First-principles data

Formula; System; Theory; Remark; Result
Ru(0001), with a quarter layer of O in hcp hollows (2×2); "C atom (bonded to O and Cr, and to 3 Ru of the surface; one of 3 alike) of intact adsorbed Cr(CO)6, coverage 0.99 per nm²"; r2SCAN+rVV10; at best metastable, as a reacted form is lower; "C-O bond distance 1.24 Å; C-Cr bond distance 1.97 Å; shortest adsorbate–surface C–Ru distance 2.19 Å; C-Ru bond length to surface (max) 2.21 Å; height above the topmost non-hydrogen atom of the adsorbate-free surface 0.5 Å"
hydroxyl-terminated α-Al2O3(0001) at a bridging OH coverage of 15.3 nm⁻²; "C atom (in C2CoO2; bonded to O and Co; one of 2 alike) of the adsorbed product of the step O-H* + CoCp(CO)2 → O-Co(CO)2* + CpH, surface coverage 0.73 nm⁻²"; r2SCAN+rVV10; the product may have lower forms; "C-O bond distance 1.15 Å; C-Co bond distance 1.72 Å; height above the topmost non-hydrogen atom of the adsorbate-free surface 2.7 Å"